Simulation summary

formula, case, functional, remark, result
Al(N(CH3)2) adsorbed on Al-terminated Ni2Al3(10-11), -, rev-vdW-DF2, -, shortest bond from adsorbate Al to surface Al 2.57 Å; shortest bond from adsorbate N to surface Al 2.02 Å; Al-N bond length within the adsorbate 2.01 Å; C-N bond length within the adsorbate 1.48 Å
AlH3(N(CH3)3) adsorbed on Al-terminated RuAl(100) precovered with 3.1 (Cp) per nm², simulation cell of 1.61 nm² in the surface plane, rev-vdW-DF2, -, shortest bond from adsorbate Al to surface Al 2.73 Å; shortest bond from adsorbate Al to surface Ru 2.96 Å; shortest bond from adsorbate H to surface Al 1.75 Å; Al-N bond length within the adsorbate 2.15 Å; C-N bond length within the adsorbate 1.49 Å; longest Al-H bond length within the adsorbate 1.80 Å
Al(CH₃O)/D0_23-ZrAl₃(110) (Al-terminated), -, rev-vdW-DF2, -, shortest bond from adsorbate Al to surface Al 2.53 Å; shortest bond from adsorbate Al to surface Zr 3.44 Å; shortest bond from adsorbate O to surface Al 1.97 Å; C-H bond length within the adsorbate 1.10 Å; Al-O bond length within the adsorbate 1.85 Å; C-O bond length within the adsorbate 1.44 Å
AlI adsorbed on Al-terminated θ-CuAl2(001) precovered with 15.7 Al per nm², 1.46 nm² cell, rev-vdW-DF2, the surface itself rearranges, shortest bond from adsorbate Al to surface Al 2.67 Å; Al-I bond length within the adsorbate 2.58 Å